First-principles data

| Formula | Space group | Theory | Result |
|---|---|---|---|
| Pd5NiGe4 | Pm | DFT (LDA) | density of states within about 0.2 eV of the Fermi level 0.204 states/eV per atom |
| La3CuTiS7 | P63 | DFT-HSE06 | bulk modulus 64 GPa |